DFT results

We ran HISS+SOC on rhombohedral Na3Sc2AlSb3H3 (R3) and found that its calculated bandgap is 1.29 eV. We ran GGA-PBEsol on tetragonal Mn3Co4Pb (I4/mmm) and found that its net magnetic moment μ is 1.63 μ_B/atom. We ran r2SCAN+rVV10 on tetragonal RbK2ReO4 (I-4) (under biaxial strain of +0.8% in the (001) plane) and found that its mean atomic volume is 18.8 Å³ per atom. We ran BEEF-vdW on tetragonal Co4Si (I4/m) and found that its net magnetic moment μ is 0.96 μ_B/atom. When Li3LaSb2 (P-3m1) is calculated with LC-ωPBE, the calculated minimum direct band gap is 5.112 eV. When trigonal ordered Nb0.5Ta0.5S1.5Se0.5 (P3m1) is calculated with rVV10, the mean atomic volume is 20.6 Å³ per atom. We ran SevenNet-0 (machine-learned potential) on monoclinic Ag2ZnGeS3Te (Cm) (remark: without LO-TO splitting) and found that its top zone-centre optical mode is 311 cm-1. We ran HSE on monoclinic CaZnP (C2/m) (+3% strain applied along the [010] axis) and found that its frequency of the lowest Γ-point optical mode (negative values denote imaginary frequencies) is 122.4 cm-1. We ran HSE on monoclinic Li2SrI4 (C2/m) (remark: doubtful: it includes the strain energy of another functional's geometry) and found that its enthalpy of formation is -1.65 eV per atom. We ran PET-MAD-S 1.6 (machine-learned potential) on YGeTe (P4/nmm) and found that its elastic stiffness c44 is 34.58 GPa, its ν (Hill average) is 0.236, its longitudinal wave velocity of the polycrystalline aggregate is 4.109 km/s, its transverse elastic wave velocity in the polycrystal is 2.416 km/s and its Debye temperature derived from elastic moduli is 270.7 K. We ran r²SCAN on trigonal Mg2MnHgTe4 (P3m1) (remark: not the ground state) and found that its net magnetic moment μ is 0.62 μ_B/atom. When BaSr5O6 (P-62m) is calculated with LDA, the directionally averaged hole effective mass (harmonic mean) is 0.761 m₀ and the mixing enthalpy with respect to P63/mmc BaO and P63/mmc SrO is 11.01 meV atom⁻¹.